formula; symmetry; case; functional; result
cubic Mn2CoIn; F-43m; +2.4% biaxial strain in the (001) plane, other dimensions held; PET-OMat-S (machine-learned potential); "energy relative to the unstrained structure 17.11 meV/atom; average in-plane stress (σ_xx + σ_yy)/2 (tensile > 0) 7.169 GPa"
monoclinic SrO2; C2/c; +0.75% shear strain between [010] and [001]; PET-OMat-S (machine-learned potential); "energy relative to the unstrained structure 0.078 meV/atom; shear stress σ_s 0.231 GPa"